Calculated properties

Task: estimate the r2SCAN meta-GGA result for an O atom (bonded to 3 Ga; 3.73 Å from the defect) at interstitial H (charge +1; as a hydroxyl; nearest metals Ga at 2.5 Å, Ga at 2.6 Å, Ga at 2.7 Å, In at 2.8 Å and Zn at 2.8 Å) in amorphous InGaZnO4 (cooled at 270 K/ps) (remark: not checked against measurements; a learned potential made the glass; without the cell's charged background, about 0.2 eV higher per unit of positive charge; with the core hole its sign may differ).
Answer: initial-state O 1s binding energy relative to the average for oxygen in the defect-free film 0.86 eV and initial-state chemical shift of the O 1s XPS binding energy from the same atom's defect-free value 0.46 eV